Computed values

## (100) NaAl4Mo3Re4O27 surface [Pmc2_1, no. 26]
r2SCAN results
surface energy: 1.17 J/m²

## (101) KGeNbO5 surface [P-1, no. 2]
r2SCAN+rVV10 results
surface energy: 0.99 J/m²

## lanthanum rhodium oxide La4Rh6O19 [I23, no. 197], (100) surface plane
r2SCAN results
surface energy: 1.32 J/m²

## (001) AlSbTe surface [Pnma, no. 62]
r2SCAN+rVV10 results
surface energy: 0.14 J/m²

## (11-23) Ca3Mg6SnGeSi3 surface [P6_3, no. 173]
r2SCAN results
remark: may be polar
surface energy: 0.91 J/m²

## (S4)(S6)(As4O6)2 [Cm], (10-1) surface
r2SCAN+rVV10 results
surface energy: 0.12 J/m²

## potassium zinc antimonide KZn2Sb2 [I4/mmm, no. 139], (103) surface plane
r2SCAN results
surface energy: 0.34 J/m²

## LuHf3Be4Ge4 [P-6m2], (10-11) surface
PBEsol results
surface energy: 2.12 J/m²

## LiNi2Be [Fm-3m], (110) surface, no spin
PBEsol results
surface energy: 1.82 J/m²

## (511) pyrite-type CdSe2 surface [Pa-3, no. 205]
r2SCAN results
surface energy: 0.37 J/m²

## cesium beryllium bismuth telluride Cs6BeBi2Te [R-3m, no. 166], (0001) surface plane
r2SCAN+rVV10 results
surface energy: 0.16 J/m²

## niobium rhenium nickel boride Nb5ReNi2B6 [Amm2, no. 38], (100) surface plane, spin-restricted
r2SCAN results
surface energy: 3.14 J/m²

## Ba3HfTa2S9 [P63/mmc], (20-21) surface
r2SCAN results
remark: may be polar
surface energy: 0.62 J/m²

## thallium indium sulfide TlIn2S4 [Fd-3m, no. 227], (210) surface plane
r2SCAN results
surface energy: 0.25 J/m²

## SnO (stannous oxide) [R-3, no. 148], (3-1-21) surface plane
r2SCAN results
surface energy: 0.32 J/m²

## TlScSe2 [P63/mmc], (0001) surface
r2SCAN results
remark: may be polar
surface energy: 0.70 J/m²

## NaSnBr3 (sodium tin bromide) [R3c, no. 161], (11-26) surface plane
r2SCAN+rVV10 results
surface energy: 0.21 J/m²

## NiAg5Al2 intermetallic [P4/mmm, no. 123], (110) surface plane, spin-restricted
r2SCAN results
surface energy: 1.16 J/m²

## (001) Cu2MgGeTe4 surface [I-42m, no. 121]
r2SCAN+rVV10 results
remark: may be polar
surface energy: 0.91 J/m²

## (010) GaTeCl surface [Pnnm, no. 58]
r2SCAN+rVV10 results
surface energy: 0.13 J/m²

## SrCu2Ga [R-3m], (11-26) surface
PBEsol results
surface energy: 1.01 J/m²

## BaPdCu [P-6m2], (0001) surface
LDA results
surface energy: 0.96 J/m²

## Zn3BeB6O13 [R3m], (0001) surface
PBEsol results
remark: may be polar
surface energy: 1.24 J/m²

## GeSiBr [P-3m1], (01-11) surface
r2SCAN+rVV10 results
remark: may be polar
surface energy: 0.79 J/m²